DFT results

interstitial N at the Σ5 (310)[001] symmetric tilt grain boundary in L12 Al3Sc, one solute atom per 1.06 nm² by RPBE (remark: not checked against measurements) => Rice-Wang strengthening energy per solute atom (positive = strengthening, negative = embrittling), solute left at its as-cleaved site 0.08 eV
reaction HCl + Ti(OH)₃(NHTi(OH)₃) → Ti(OH)₃(NH₂) + TiCl(OH)₃ in aqueous solution, purely implicit solvation in pure water, undissociated molecules at 1 M by LC-ωPBE-D3(BJ)/SMD//B3LYP-D4 (remark: checked against only a few measurements) => free-energy change ΔG from reactants to products at 25 °C -106.7 kJ/mol
tetragonal rutile SnO₂, Sn vacancy, charge -3, spin 1/2, about C1 symmetry, nucleus: Sn with 6 O at 1.96 to 2.11 Å, 3.84 Å from the atom with the most spin by DD-PBE0 on HSE06 geometries (remark: the isotropic part lacks core polarization) => isotropic ¹¹⁹Sn hyperfine coupling constant A_iso 12.3 MHz, ¹¹⁹Sn dipolar hyperfine coupling T (A∥ = a_iso + 2T) -0.50 MHz
two-atom system of uncharged Ti and Hg in free space, lowest electronic state identified by scalar-relativistic r2SCAN => energy of the HOMO with the atoms 0.3 Å apart -5.39 eV, energy of the HOMO with the atoms 0.35 Å apart -5.18 eV, energy of the HOMO with the atoms 0.4 Å apart -3.34 eV, energy of the HOMO with the atoms 0.45 Å apart -3.18 eV, energy of the HOMO with the atoms 0.5 Å apart -3.23 eV, energy of the HOMO with the atoms 0.6 Å apart -3.80 eV
Mo(110) slab with a p(2×1) array of O adatoms in threefold-coordinated hollows (½ monolayer), Cl atom (bonded to Ti, and to 3 Mo of the surface) of intact adsorbed TiCl4, 0.89 nm⁻² coverage by PBEsol ΔSCF on r2SCAN+rVV10 geometries (remark: its lab check passed, but had no case like this; partly dissociated, with a bond stretched by over 18%; at best metastable, as a reacted form is lower) => Cl 2p3/2 core-level binding energy (CLBE, Fermi-level reference, aligned to one measured peak) 199.12 eV
gas-phase reaction GeCl3(SH) → GeCl3 + SH by r2SCAN-D4//PBE0-D3(BJ) (remark: not checked against measurements) => enthalpy of bond dissociation at 298 K 290.3 kJ/mol
reaction Ir(chd)* → Ir* + chd* on Ir(211), chd: 1,3-cyclohexadiene by rev-vdW-DF2 (remark: this method missed its lab check; the barrier may be far too high, as the path may not begin at the reactant's lowest pose; DFT didn't follow the whole path) => E_a from the adsorbed reactant 0.88 eV
amorphous 2:1:2 indium-gallium-zinc oxide, O atom (bonded to 3 In; 3.83 Å from the defect) at interstitial H (charge -1; as a hydroxyl; nearest metals Zn at 2.4 Å, Ga at 2.5 Å, Ga at 2.6 Å, In at 2.8 Å and Ga at 2.8 Å) by DFT-r2SCAN (remark: not checked against measurements; a learned potential made the glass; the structure isn't a minimum in HSE06; it may ionize in a larger cell; metals trap two of the electrons, and in HSE06 such forms are almost never as stable as charge +1; includes a lasting rearrangement of the glass; without the cell's charged background, about 0.2 eV higher per unit of positive charge; with the core hole its sign may differ) => initial-state ΔBE(O 1s) vs. the O mean in the defect-free film -0.38 eV, O 1s BE shift (initial state only, same atom, defective minus pristine) -0.02 eV